We ran DD-r2SCANH on C2H7N3S2 (P-1) and found that its calculated energy band gap is 3.32 eV.